DFT results

Compound	Symmetry	System	Method	Remark	Result
Au2Cu2Sn3Bi	P3m1	neutral Cu-on-Au antisite (next to 3 Bi, 2 Cu and 3 Sn), 32-atom cell	hybrid DFT (HSE06)	-	DOS near EF (about ±0.4 eV) 0.367 states/eV per atom
monoclinic Hg2ZnCd3O6	C2/m, #12	-	DFT (LDA)	doubtful: it includes the strain energy of another functional's geometry	enthalpy of mixing ΔH_mix from the R-3m end members CdHgO2 and CdZnO2 54.01 meV per atom
AlB4N3P2	Imm2	-	DFT-PBEsol	-	lattice parameter along the a axis 2.981 Å; length of lattice vector b 14.79 Å; lattice constant c 4.185 Å
(010) monoclinic Mg3SSe2 surface	Cc, #9	6.2 Å film	DFT (r2SCAN)	-	electron affinity χ 2.82 eV